First-principles data

Compound; Symmetry; Case; Functional; Remark; Result; observed
ordered ZnS0.5Se0.5; R3m; uniaxially strained by -0.8% along [0001]; Stillinger-Weber (force field); -; "strain energy 0.480 meV per atom; uniaxial stress (tension positive) -0.892 GPa"; -
Ba2GaTaO6; P4/mmm; +2.4% isotropic strain within the (100) plane; MACE-MPA-0 (machine-learned potential); without LO-TO splitting; top zone-centre optical mode 645 1/cm; -
VMoTe4; P-6m2; -; rev-vdW-DF2; -; formation energy -0.28 eV per atom; -
SnPb2Se2Te; P-3m1; -; DFT (PBEsol); -; calculated bandgap 0.00 eV; -
CaCNSb; R3m; under 1.5 GPa pressure; PBE0@PBE; -; calculated smallest valence-to-conduction band gap at the same k-point 1.854 eV; -
RbVAs2O8; R-3; -; DFT (r2SCAN); -; max. atomic spin moment ms 0.000 μB; -
titanium dioxide; Fd-3m; +1.5% isotropic strain within the (001) plane; hybrid DFT (HSE06); -; calculated bandgap 4.95 eV; unstrained TiO2 (anatase, I41/amd): band gap = 3.2 eV (bulk value)
Mg2ZnO3; C2/m; -3% isotropic strain within the (001) plane; SevenNet-0 (machine-learned potential); -; average volume per atom 9.5 Å3/atom; -